CsRbNa2Cd2O4 (space group C2) / r2SCANh / calculated band gap 2.5 eV
Sr₂Rh₂Ru (space group Immm, No. 71) / PBEsol / calculated band gap 0.0 eV
LuFeGe2 (space group Cmcm), -4.5% biaxial strain in the (001) plane, other dimensions held / PBEsol / calculated band gap 0.0 eV
Hf₃Si₃N₈ (space group R3, No. 146), under biaxial strain of +1.5% in the (0001) plane / PBEsol / calculated band gap 2.7 eV
Hg₃MgS₄ (space group Amm2, No. 38), under +1.2% shear between [001] and [010] / PBEsol (remark: doubtful: the gap is so narrow that the bands may be crossed or inverted) / calculated band gap 0.1 eV
CSe₂ (carbon diselenide) (space group R3̄c, No. 167), under 1 GPa / HSEsol / calculated band gap 2.8 eV
Ni2Pd4Cu3Al3 (space group P3m1), on the lattice of Ni2Pd4Cu3Sn3 / PBEsol / calculated band gap 0.0 eV
FeS₆F₂ (space group P1̄, No. 2), ↑↓↑↓ spin stacking of (100) planes / rev-vdW-DF2 / calculated band gap 0.8 eV
LaZn₃Al (space group I4mm, No. 107) / r²SCAN / calculated band gap 0.0 eV
Mg₂CdHgTe₄ (space group I4̄, No. 82), under biaxial strain of -1.5% in the (001) plane / GLLB-SC / calculated band gap 2.2 eV
alpha-cristobalite germanium dioxide (space group P4₁2₁2, No. 92), under +1.2% shear between [100] and [001] / PBEsol / calculated band gap 3.4 eV; vs lab value: unstrained GeO2 (rutile, P42/mnm): band gap 4.68 eV
SrLaPt2P2 (space group P-3m1), +1% biaxial strain in the (0001) plane / HSEsol / calculated band gap 0.0 eV
RuInO₄ (space group P2₁/c, No. 14), under biaxial strain of -1.5% in the (001) plane / PBEsol+DMFT / calculated band gap 0.5 eV
LiAg₂ (space group Fd3̄m, No. 227) / HSE06 / calculated band gap 0.0 eV
ScTa₅ (space group Cmmm, No. 65), under 1 GPa / r2SCAN+SOC / calculated band gap 0.0 eV
AlBNP (space group C2/m, No. 12) / revM06 / calculated band gap 3.6 eV